r2SCAN meta-GGA run on orthorhombic Cd₄HgS₃Se₂(010) surface (space group Imm2), 10.5 Å thin film finished: conduction band minimum below the vacuum level = 4.6 eV
r2SCAN+D3(BJ) run on monoclinic Ga₂Te₅ (space group C2/m), sheet, 2 layers thick finished: conduction band minimum below the vacuum level = 4.1 eV
GGA-PBEsol run on hexagonal ordered Li₃As₀.₅Sb₀.₅ (space group P-6m2) finished: bulk modulus = 33 GPa
r2SCAN+rVV10 run on cubic Zr₂Co₆B (space group Fm-3m), cobalt-site iron (Fe_Co), 1 in every 24 substituted finished: DOS within ~0.4 eV of EF = 0.417 states/eV per atom, spin polarization around the Fermi energy = -61.73 %, M_tot per cell = 12.3 μ_B, largest atomic spin magnetic moment = 1.454 μ_B
r2SCAN meta-GGA run on triclinic In₄Al₄As₅PSb₂ (space group P1) finished: cell volume per atom = 27 Å³/atom
PET-OMat-S (machine-learned potential) run on rhombohedral Ti₄NbC₃N₂ (space group R-3m), titanium-site chromium (Cr_Ti) (site 1 of 2), 1 in every 16 substituted finished: substitution energy = 2.6 eV
HLE17 run on triclinic SiAsS (space group P-1) finished: harmonic average of the effective mass of holes over crystal directions = 1.433 m_0
r2SCAN meta-GGA run on tetragonal Ag₅Cu(110) surface (space group P4/mmm), 6.0 Å thin film finished: work function Φ = 4.3 eV